DFT results

HSE06+D3(BJ) predicts that VPt3Se4Te4 (P3m1) (spins ferromagnetic) has a net magnetic moment μ of 0.14 μB/atom.
HSE12 gives Sc4RhCo2Hg (R-3m) (+2.4% (0001) biaxial strain, out-of-plane dimension fixed) a net magnetic moment μ of 0.35 μB/atom.
GGA-PBEsol predicts that Hf2TaTiO8 (C222) has a net magnetic moment μ of 0.05 μB/atom.
MS0 gives Ti4MnAu3 (P4/mmm) a net magnetic moment μ of 0.23 μB/atom.